Calculated properties

According to GGA-PBEsol, the (110) surface plane of zinc-blende Si0.5Ge0.5 (15.7 Å film, hydrogen-capped) has a surface energy referenced to the bulk and molecular H2 of 0.294 J/m^2.